DFT results

When the (100) surface plane of Rb4OBr2 (I4/mmm, No. 139) (5.4 Å film) is calculated with hybrid DFT (HSE06), the average nearest-neighbor distance ⟨dNN⟩ is 2.883 Å, the film thickness measured between the outermost atomic centers is 3.226 Å and the minimum distance between any two atoms is 2.591 Å.

When the (100) surface of FrCuO2 (Cmcm) (8.2 Å film) is calculated with hybrid DFT (HSE06), the average nearest-neighbor distance ⟨dNN⟩ is 2.084 Å, the film thickness measured between the outermost atomic centers is 5.498 Å and the minimum distance between any two atoms is 1.812 Å.

We ran DFT (r2SCAN) on the (100) surface plane of Zr2PtGe2 (zirconium platinum germanide) (P4/mbm, No. 127) (9.8 Å film) and found that its average nearest-neighbor distance ⟨dNN⟩ is 2.643 Å, its film thickness measured between the outermost atomic centers is 8.790 Å and its minimum distance between any two atoms is 2.496 Å.

We ran DFT-PBEsol on the (11-20) surface plane of intermetallic Co4Pd2Ni (R3m, No. 160) (3.9 Å film) and found that its average nearest-neighbor distance ⟨dNN⟩ is 2.346 Å, its film thickness measured between the outermost atomic centers is 2.787 Å and its minimum distance between any two atoms is 2.177 Å.

When the (110) surface plane of intermetallic Fe5Pt4Pd (P2/m, No. 10) (9.2 Å film) is calculated with DFT-PBEsol, the average nearest-neighbor distance ⟨dNN⟩ is 2.563 Å, the film thickness measured between the outermost atomic centers is 8.559 Å and the minimum distance between any two atoms is 2.479 Å.

We ran DFT (r2SCAN) on the (100) surface plane of LaCu2GaGe (lanthanum copper gallium germanide) (P4/nmm, No. 129) (4.2 Å film) and found that its average nearest-neighbor distance ⟨dNN⟩ is 2.529 Å, its film thickness measured between the outermost atomic centers is 2.264 Å and its minimum distance between any two atoms is 2.375 Å.

When the (110) surface of Pt3Si (C2/m) (9.1 Å film) is calculated with DFT (r2SCAN), the average nearest-neighbor distance ⟨dNN⟩ is 2.367 Å, the film thickness measured between the outermost atomic centers is 7.174 Å and the minimum distance between any two atoms is 2.336 Å.

When the (111) surface plane of Hf2Rh6C (hafnium rhodium carbide) (Fm-3m, No. 225) (13.7 Å film) is calculated with DFT (r2SCAN), the average nearest-neighbor distance ⟨dNN⟩ is 2.185 Å, the film thickness measured between the outermost atomic centers is 11.39 Å and the minimum distance between any two atoms is 1.979 Å.

We ran DFT (r2SCAN) on the (001) surface of YRh2Zn4 (P42/mnm) (10.3 Å film) and found that its average nearest-neighbor distance ⟨dNN⟩ is 2.574 Å, its film thickness measured between the outermost atomic centers is 8.288 Å and its minimum distance between any two atoms is 2.507 Å.

We ran DFT (r2SCAN) on the (100) surface plane of intermetallic MoCo2Ni (I-4m2, No. 119) (7.1 Å film) and found that its average nearest-neighbor distance ⟨dNN⟩ is 2.478 Å, its film thickness measured between the outermost atomic centers is 5.498 Å and its minimum distance between any two atoms is 2.442 Å.

We ran DFT (r2SCAN) on the (100) surface plane of CsRbPdSe2 (cesium rubidium palladium selenide) (Imm2, No. 44) (11.5 Å film) and found that its average nearest-neighbor distance ⟨dNN⟩ is 2.829 Å, its film thickness measured between the outermost atomic centers is 10.54 Å and its minimum distance between any two atoms is 2.362 Å.

We ran DFT-PBEsol on a (010) film of TaPd6Cu5 (about 12 Å thick ({110} on the underlying tetragonal axes), with Au for the outermost Cu) and found that its average nearest-neighbor distance ⟨dNN⟩ is 2.610 Å, its thickness d from the bottommost to the topmost atom is 10.19 Å and its minimum distance d_min from a substitution site to any atom in the rest of the slab is 2.616 Å.

When the (100) surface plane of intermetallic WMo10 (C2/m, No. 12) (9.5 Å film) is calculated with DFT (r2SCAN), the average nearest-neighbor distance ⟨dNN⟩ is 2.648 Å, the film thickness measured between the outermost atomic centers is 8.835 Å and the minimum distance between any two atoms is 2.544 Å.

We ran DFT-PBEsol on a (110) film of LaYInGa (about 8 Å thick, with Pb for the outermost In) and found that its average nearest-neighbor distance ⟨dNN⟩ is 3.141 Å, its thickness d from the bottommost to the topmost atom is 6.182 Å and its minimum distance d_min from a substitution site to any atom in the rest of the slab is 3.162 Å.

When the (100) surface plane of intermetallic AgIn2Sn2 (I4mm, No. 107) (13.0 Å film) is calculated with DFT-PBEsol, the average nearest-neighbor distance ⟨dNN⟩ is 2.983 Å, the film thickness measured between the outermost atomic centers is 11.77 Å and the minimum distance between any two atoms is 2.797 Å.

When the (010) surface plane of intermetallic LaYPt2 (Amm2, No. 38) (5.7 Å film) is calculated with DFT (r2SCAN), the average nearest-neighbor distance ⟨dNN⟩ is 2.842 Å, the film thickness measured between the outermost atomic centers is 3.763 Å and the minimum distance between any two atoms is 2.751 Å.